{"formula": "clean (100) surface of TiN", "case": "N atom (in C2H6N; bonded to 2 C, and to Ti of the surface) of the adsorbed product of the step HfCp(NMe2)3 → Hf(C5H5)(NMe2)2* + NMe2*, coverage = 0.86/nm2", "xc": "r2SCAN ΔSCF on r2SCAN+rVV10 geometries", "remark": "its lab check passed, but had no case like this; the program warned about the relaxation's electronic state; the product may have lower forms", "initial-state contribution to the N 1s core-level shift relative to the substrate peak [eV]": -0.30}